PtGeS (Pca21, #29), temperature: 300 by HSE06 hybrid DFT => lattice thermal conductivity in its best direction at 300 K by the Boltzmann equation in HSE06 31.31 W/(m K), mean lattice thermal conductivity with one isotope of each element at 300 K by the Boltzmann equation in HSE06 28.65 W/(m K), share of the heat-carrying phonons' scattering that is by four-phonon collisions at 300 K by the Boltzmann equation in HSE06 3.0 %, free path beyond which half of the heat is carried at 300 K by the Boltzmann equation in HSE06 165.1 nm, lattice thermal conductivity along a at 300 K by the Boltzmann equation in HSE06 27.78 W/(m K), lattice thermal conductivity along b at 300 K by the Boltzmann equation in HSE06 23.35 W/(m K)